## α-cristobalite SiO2(101) with 2.4 OSiMe3 and 2.4 OH per nm², etch step (*O)Si(CH3)3 + HCl(g) + H2O(g) → (*O)SiCl(CH3)2 + CH4(g) + H2O(g) (HCl replacing CH3, with H2O as the proton's relay), 1.63 nm² cell
RPBE//r2SCAN+rVV10 results
remark: r2SCAN+rVV10 missed its lab check on barriers; a higher saddle may lie on the way
activation barrier (from the adsorbed state): 2.54 eV
transition-state energy (relative to the separated reactants): 2.02 eV
reverse barrier (from the adsorbed products): 2.88 eV

## clean (110) surface of molybdenum, reaction tBuCOOH → C5H9O2* + H* (by C-H scission; tBuCOOH = pivalic acid), 1.12 nm² supercell
RPBE//r2SCAN+rVV10 results
remark: r2SCAN+rVV10 missed its lab check on barriers
activation barrier (from the adsorbed state): 1.13 eV
transition-state energy (relative to the separated reactants): 0.82 eV

## a-HfO2 with a surface OH coverage of 6.7 per nm², reaction O-H* + PH3 → O-PH2* + H2, 1.19 nm² supercell
ωB97M-V//r2SCAN+rVV10 results
remark: r2SCAN+rVV10 missed its lab check on barriers; a lower path may exist; one patch of a glass that a learned potential made
activation barrier (from the adsorbed state): 2.65 eV
transition-state energy (relative to the separated reactants): 2.04 eV

## bare W(110), reaction HfCp(OMe)3 → HfC8H12O3* + H* + H* (in which further bonds part too; HfCp(OMe)3 = (cyclopentadienyl)trimethoxohafnium), 1.13 nm² cell
rev-vdW-DF2//r2SCAN+rVV10 results
remark: r2SCAN+rVV10 missed its lab check on barriers
activation barrier (from the adsorbed state): 0.63 eV
transition-state energy (relative to the separated reactants): -2.67 eV